## Li3BN2 (space group P21/c)
HSE06 results
calculated energy band gap: 4.74 eV

## CoCuHf$_{2}$Sn$_{2}$(001) surface (space group #115)
RPBE results
OH adsorption energy (RPBE): -1.47 eV

## In4GeS3 (space group I4/mmm), (001) surface
r2SCAN results
γ$_{surf}$: 0.34 J/m^2

## BaP$_{2}$Si (space group #15)
r2SCAN+rVV10 results
calculated energy band gap: 1.16 eV

## Pd$_{2}$Se$_{3}$Tl (space group #164), element: Tl
r2SCAN+rVV10, harmonic results
one-dimensional root-mean-square displacement of thallium at 298 K from r2SCAN: 0.134 angstrom

## CaGa$_{3}$Mg (space group #119)
r2SCAN results
shear modulus G: 41 GPa
Young's modulus of elasticity: 100 GPa

## SSe$_{4}$Zn$_{5}$(120) surface (space group #82), against: water
band alignment in G0W0 (on r2SCAN's bands) results
G0W0 ionization potential: 6.94 eV
E$_{vac}$ − E$_{CBM}$ (G_0W_0): 4.04 eV
G0W0 driving force for photocatalytic hydrogen evolution at pH 7: -0.01 eV
depth of the G₀W₀ valence band maximum below the water oxidation level at pH 7: 1.69 eV
lesser of the water reduction and oxidation margins at pH 7 from G_0W_0 band edges of the most stable face: -0.01 eV

## AgC$_{27}$N$_{27}$Ti$_{53}$ (space group #1)
r2SCAN results
E$_{form}$: -1.43 eV atom⁻¹

## Hf$_{6}$N$_{5}$(131) surface (space group #12)
r2SCAN results
electron work function: 2.61 eV

## Sn$_{2}$Te$_{3}$(0001) surface (space group #166)
r2SCAN+rVV10 results
electron work function: 4.94 eV

## GdBrF2 (space group P21/m)
r2SCAN results
ρ: 6.43 g/cm^3
energy relative to the most stable decomposition products: 24 meV/atom
energy of cohesion: 5.41 eV atom⁻¹

## I$_{16}$O$_{80}$Pr$_{15}$Sb (space group #5)
HSE06 results
remark: 4f levels left out
calculated band gap including spin-orbit coupling: 2.72 eV

## Ru$_{4}$Sc$_{3}$Ta(100) surface (space group #139)
r2SCAN results
electron work function: 4.12 eV

## Cd$_{2}$Hg$_{2}$MgTe$_{5}$ (space group #8)
r2SCAN+rVV10 results
B$_{0}$: 42 GPa

## Cu2CdGeTe2S2 (space group Pmn21)
r2SCAN results
magnetization M: 0.00 μB per atom

## HfO$_{8}$W$_{2}$ (space group #15)
G0W0 from r2SCAN, before the exciton results
calculated G₀W₀ quasiparticle gap (excitonic effects neglected): 5.69 eV